Computed values

We ran TASK on r²SCAN geometries on β-Ga2O3 (C2/m) with substitutional Si_Ga at a concentration of 3.2×10²¹ cm⁻³ (8.33% of Ga sites) (dopants: neutral and periodic, site neighbors: 4 O, lattice: undoped r2SCAN, SOC: off) (remark: not checked against measurements) and found that its doped-to-undoped band velocity ratio at the Fermi surface, corrected for supercell band folding is 0.98, its Bloch spectral weight of the unfolded band at the Fermi level EF is 95 %, its Si-projected weight of the band at EF is 1.4 % and its replaced-atom character of the undoped band at the Fermi surface is 4.0 %.

We ran LAK on r²SCAN geometries on tetragonal SnO2 (P42/mnm) with 3.12% of the O atoms replaced by Cl (1.7×10²¹ cm⁻³) (non-SOC calculation, ordered array of charge-neutral dopants, local symmetry C2v, undoped lattice constants from r2SCAN) (remark: not checked against measurements; another form is close in energy, and other methods may prefer it) and found that its doped-to-undoped band velocity ratio at the Fermi surface, corrected for supercell band folding is 0.97, its Bloch spectral weight of the unfolded band at the Fermi level EF is 96 %, its Cl-projected weight of the band at EF is 1.8 % and its replaced-atom character of the undoped band at the Fermi surface is 1.4 %.